gas-phase reaction Ni(dmap)2 → Ni(dmap) + dmap, dmap: 1-dimethylamino-2-propoxide by optB88-vdW//PBE0-D3(BJ) (remark: not checked against measurements; a ground state's spin is unsure) => ΔH_r(T = 298 K) 415.3 kJ mol⁻¹
the gas-phase reaction C6H5NH2 + Si(OH)3(Si(OH)3) → SiH(OH)3 + Si(OH)3(NHC6H5), second reactant: a molecular model of an oxygen vacancy, which is an Si-Si bond; surface modeled: silica by r2SCAN-D4//ωB97X-D3(BJ) (remark: not checked against measurements) => ΔH_r(T = 298 K) -92.5 kJ mol⁻¹
gas-phase reaction WCl5 + Si(NH2)4 → W(NHSi(NH2)3)Cl4 + HCl, second reactant: a molecular model of an amino group; surface modeled: silicon nitride by ωB97M-V//ωB97X-D3(BJ) (remark: not checked against measurements; the new group bends back onto the metal, which a surface may not allow; strong spin-orbit coupling is left out) => ΔH_r(T = 298 K) -81.8 kJ mol⁻¹, Δ_rG(100 °C, 1 bar) -71.7 kJ mol⁻¹, Δ_rG(200 °C, 1 bar) -68.5 kJ mol⁻¹, Δ_rG(300 °C, 1 bar) -65.4 kJ mol⁻¹, Δ_rG(400 °C, 1 bar) -62.2 kJ mol⁻¹
the gas-phase reaction Al(CH3CH(CH2)CH3)2(iPr-amd) → Al(CH3CH(CH2)CH3)2 + iPr-amd, iPr-amd: N,N'-diisopropylacetamidinate by ωB97M(2)//PBE0-D3(BJ) (remark: not checked against measurements) => ΔH_r(T = 298 K) 520.1 kJ mol⁻¹